Pca2₁ ZrO2 with 3.12% Ga on cation sites and 1.56% F on anion sites, fully relaxed Zr31GaO63F supercell, one special quasi-random structure; r²SCAN (remark: not checked against measurements); average high-frequency dielectric constant ε∞: 4.98
Hf0.5Zr0.5O2 (Pca2₁) doped with Ce at 25% of the cation sublattice, fully relaxed Hf12Zr12Ce8O64 supercell, one special quasi-random structure; GGA-PBEsol (remark: not checked against measurements); average high-frequency dielectric constant ε∞: 5.97